DFT results

* gaseous PtO⁺, cation of: platinum monoxide: ωB97M-V//ωB97X-D3(BJ) spin multiplicity of the ground state 4